With optB86b-vdW, we obtain for CaPtPdAl2 (P4/nmm) a density of states within about 0.4 eV of the Fermi energy of 0.495 states/eV per atom.